Computed values

| crystal | space group | method | remark | top optical phonon [cm-1] |
|---|---|---|---|---|
| 2H-Au | - | DFT-PBEsol | without LO-TO splitting | 145 |
| C20H14F4O4 | P-1, no. 2 | rVV10 | without LO-TO splitting | 3162 |
| BaYPt4 | F-43m | DFT-PBEsol | without LO-TO splitting | 215 |
| CdInAsTe | R3m, no. 160 | SG4 | without LO-TO splitting | 204 |
| CoV2Si2 | P4/mbm | SevenNet-0 (machine-learned potential) | without LO-TO splitting | 422 |
| NiCdF6 | R-3, no. 148 | PET-OMat-S (machine-learned potential) | without LO-TO splitting | 587 |
| Cs2AuAs | Cmcm, no. 63 | DFT-PBEsol | without LO-TO splitting | 208 |
| KHf2Cl6 | P-31m | DFT (LDA) | without LO-TO splitting | 306 |